DFT results

Crystal	Symmetry	Theory	Heat of formation [eV per atom]
Ga₈Ti₈O₂₇S	P1, triclinic	HSE06	-2.5
TaMo₂B₂	P4/mbm, tetragonal	r2SCAN+rVV10	-0.5
Cs3B2C6	R-3m	r2SCAN+rVV10	-0.1
RbHf₉N₁₀	P3̄m1, trigonal	r2SCAN	-1.8
Ba4Ir9O27	P-3m1	r2SCAN	-1.3
ZrAg₆Al₂	I4/mmm, tetragonal	PBEsol	-0.1
InGa₃Sb₄	P4̄3m, cubic	r2SCAN+rVV10	-0.2
Li₂Zn₅As₄	P4̄2m, tetragonal	r2SCAN	-0.4
GaCl₂F	Immm, orthorhombic	r2SCAN+rVV10	-1.9
Zn₂SnSiN₄	Pmn2₁, orthorhombic	r2SCAN	-0.5
CaCo₃	Cmcm, orthorhombic	r2SCAN	0.3
CaLaTa₄N₈	Amm2, orthorhombic	r2SCAN	-1.4